Simulation summary

Within HSE, the Zr_Gd defect in gadolinium tetraboride (GdB4) (P4/mbm, tetragonal) (on 1 of 8 sublattice sites) is found to have an electronic DOS in a window of about ±0.4 eV centered on the Fermi energy of 0.099 states/eV per atom, a DOS spin polarization near E_F of -6.59 %, a total spin magnetic moment of the cell of 49.02 μ_B and a maximum site-projected spin moment of 7.031 μ_B.
Within rVV10, the (110) surface of Y3PdCu2 (P4/mmm) (9.7 Å film) is found to have a computed energy band gap of 0.00 eV.
Al5P2As2Sb (R3m) was studied in GGA-PBEsol (remark: doubtful: the gap is so narrow that the bands may be inverted), where its electron effective mass m* equals 0.32 mₑ.
Within SOGGA11, Pb substituting for Al (site 4 of 4) in Mo3Al8 (C2/m) (1 in 24) is found to have an electronic DOS in a window of about ±0.4 eV centered on the Fermi energy of 0.202 states/eV per atom.
nine-layer rhombohedral barium ruthenate was studied in vdW-DF2, where its electronic DOS in a window of about ±0.4 eV centered on the Fermi energy equals 0.616 states/eV per atom.
Within r²SCAN+D4, an ultrathin sheet of Ga2S2Te (R-3m, rhombohedral) (2L) is found to have an electronic DOS in a window of about ±0.2 eV centered on the Fermi energy of 0.218 states/eV per atom.
FePd3Cu (Cmcm) was studied in PBEsol+SOC, where its electronic DOS in a window of about ±0.2 eV centered on the Fermi energy equals 0.572 states/eV per atom, its maximum site-projected spin moment equals 3.169 μ_B and its largest single-atom μ_orb (magnitude) equals 0.067 μ_B.
Within GGA-PBEsol, a CsVI3(10-10) slab (P63/mmc, hexagonal) (slab thickness = 20.7 Å) (remark: not the ground state) is found to have an electron affinity χ of 2.61 eV.
Within HSE, a Pt7Sn3(110) slab (C2/m, monoclinic) (slab thickness = 7.6 Å) (remark: doubtful: it includes the strain energy of another functional's geometry) is found to have a surface energy σ of 1.53 J/m².
Within GAM, Hg2Zn5Cd3S2Te8 (P1, triclinic) is found to have a computed energy band gap of 0.43 eV.
Within r²SCAN+D3(BJ), the Y_Ti defect (12-fold site) in Ti5Se4 (I4/m, tetragonal) (on 1 of 15 sublattice sites) is found to have an electronic DOS in a window of about ±0.4 eV centered on the Fermi energy of 0.766 states/eV per atom.
The (100) surface of SrNi2ZnF8 (Cmmm) (10.2 Å film) was studied in GGA-PBEsol, where its maximum site-projected spin moment equals 1.674 μ_B.